Calculated properties

optPBE-vdW predicts that the (100) face of LaIrSn3 in #107 (9.5 Å film) (remark: doubtful: it includes the strain energy of another functional's geometry) has a γ_surf of 0.74 J/m2.
PET-MAD-S 1.6 (machine-learned potential) predicts that the (101) surface of ScZr4Cu in P4/mmm (12.3 Å film) has a γ_surf of 1.81 J/m2.
mBEEF predicts that the (010) surface of HfRuSi in Pnma (4.0 Å film) (remark: doubtful: it includes the strain energy of another functional's geometry) has a γ_surf of 2.47 J/m2.
hybrid DFT (HSE06) gives the (100) face of ZrTiSn in #129 (9.9 Å film) (remark: doubtful: it includes the strain energy of another functional's geometry) a γ_surf of 1.99 J/m2.
hybrid DFT (HSE06) predicts that the (001) face of CsBH4 (caesium borohydride) in #216 (14.4 Å film) has a γ_surf of 0.08 J/m2.
HSE12 predicts that the (100) face of SrO3 in #41 (8.8 Å film) (remark: doubtful: it includes the strain energy of another functional's geometry) has a γ_surf of 0.49 J/m2.
hybrid DFT (HSE06) predicts that the (010) surface of La3PtCu in C2/m (4.0 Å film) (remark: doubtful: it includes the strain energy of another functional's geometry) has a γ_surf of 0.87 J/m2.
DFT (r2SCAN) gives the (110) face of Sr2Ta2O7 (strontium pyrotantalate) in #12 (11.2 Å film) a γ_surf of 0.62 J/m2.
DFT (r2SCAN) gives the (110) face of Ti5S4 in #87 (6.6 Å film) a γ_surf of 0.67 J/m2.
DFT-LDA gives the (110) face of Co2Pt2NiAl in #99 (7.6 Å film) (remark: doubtful: it includes the strain energy of another functional's geometry) a γ_surf of 2.85 J/m2.
hybrid DFT (HSE06) gives the (100) surface of LaNb2Al4 in I4/mmm (14.0 Å film) (remark: doubtful: it includes the strain energy of another functional's geometry) a γ_surf of 1.65 J/m2.
r2SCAN+rVV10 predicts that the (11-20) surface of La2CoCuO6 in R-3 (10.9 Å film) (remark: doubtful: it includes the strain energy of another functional's geometry) has a γ_surf of 1.26 J/m2.
HISS gives the (001) face of Ta6Cr5Mn in #71 (19.4 Å film) (remark: doubtful: it includes the strain energy of another functional's geometry) a γ_surf of 3.30 J/m2.
DFT (r2SCAN) gives the (100) surface of LaAuZn2Ge in I4mm (4.2 Å film) a γ_surf of 1.20 J/m2.
DFT (PBEsol) predicts that the (100) face of Ag2B2SSe3 in #5 (13.5 Å film) has a γ_surf of 0.53 J/m2.
PET-OMat-S (machine-learned potential) predicts that the (100) face of WPt4Cu3 in #139 (9.7 Å film) has a γ_surf of 1.98 J/m2.
PET-OMat-S (machine-learned potential) gives the (001) surface of NaFeGe2O6 in C2/c (10.5 Å film) (remark: not the ground state) a γ_surf of 1.00 J/m2.
DFT (PBEsol) predicts that the (010) surface of TbHO2 in P21/m (3.6 Å film) has a γ_surf of 0.76 J/m2.
hybrid DFT (HSE06) predicts that the (110) face of ordered MgSe0.5Te0.5 in #122 (4.4 Å film) has a γ_surf of 0.34 J/m2.
DFT (r2SCAN) predicts that the (110) face of Pb4GeTe5 in #79 (21.3 Å film) has a γ_surf of 0.25 J/m2.
DFT (PBEsol) predicts that the (010) face of Sc3Co2Si4 in #12 (3.9 Å film) has a γ_surf of 1.95 J/m2.
HSEsol predicts that the (010) surface of TaAu5 in Amm2 (5.6 Å film) (remark: doubtful: it includes the strain energy of another functional's geometry) has a γ_surf of 1.20 J/m2.
DFT (PBEsol) predicts that the (0001) face of TaIr3 in #166 (4.5 Å film) has a γ_surf of 2.89 J/m2.
PET-MAD-S 1.6+D3(BJ) (machine-learned potential) predicts that the (11-20) face of MgCdSTe in #160 (10.8 Å film) has a γ_surf of 0.43 J/m2.